## hydroxylated α-cristobalite SiO<sub>2</sub>(101) (single silanols, 4.9 OH/nm²), band of the Mo-O stretch of O bonded to Mo (one mode per cell) at the reacting site before the step O-MoOCl3* + H2O → O-MoOCl2(OH)* + HCl (earlier: MoOCl4 binds at O-H and loses Cl as HCl), lateral cell size 1.6 nm²
rev-vdW-DF2 results
mean bond length ⟨r⟩ of the stretching bonds: 1.666 Å